Simulation summary

r2SCAN meta-GGA gives trigonal Ni4Ca2GeSi (P-3m1, #164) an electrons per atom (filled shells, Ni 3d) of 9.0, a band centre from the Fermi level (filled shells, Ni 3d) of -1.96 eV, an electrons per atom (filled shells, Ge 4s) of 1.5, a band centre from the Fermi level (filled shells, Ge 4s) of -9.57 eV, an electrons per atom (filled shells, Ge 4p) of 3.5 and a band centre from the Fermi level (filled shells, Ge 4p) of -3.64 eV. r2SCAN meta-GGA predicts that rhombohedral InPtMg6 (R-3m, #166) has a field gradient Vzz (In) of -2.19 ×10²¹ V/m², a field gradient's asymmetry (In) of 0.00, a quadrupole coupling size (In) of 41.0 MHz and a highest NQR line (In) of 6.83 MHz. r2SCAN+rVV10 gives monoclinic C3H9ClN2O2 (P21, #4) an electrons per atom (filled shells, C 2p) of 2.5, a band centre from the valence band top (filled shells, C 2p) of -5.14 eV, an electrons per atom (filled shells, H 1s) of 0.5, a band centre from the valence band top (filled shells, H 1s) of -6.01 eV, an electrons per atom (filled shells, O 2p) of 4.7 and a band centre from the valence band top (filled shells, O 2p) of -2.72 eV. r2SCAN meta-GGA predicts that hexagonal Ir3Zr5 (P63/mcm, #193) has a mean Bader charge (Zr) of 1.40 e and a mean Bader charge (Ir) of -2.33 e.